Calculations on the reaction TeOCl(g) + e⁻ → TeO⁺(g) + Cl⁻(g) + e⁻ with PBE0-D3(BJ)//ωB97X-D3(BJ) (remark: not checked against measurements) yield a 0 K thermochemical threshold energy of 8.52 eV.

Calculations on the gas-phase dissociative ionization e⁻ + ZnMe(NiPr2) → ZnMe + NiPr2⁺ (rearranged) + 2 e⁻ with PBE0-D3(BJ)//ωB97X-D3(BJ) (remark: not checked against measurements) yield a 0 K thermochemical threshold energy of 8.11 eV.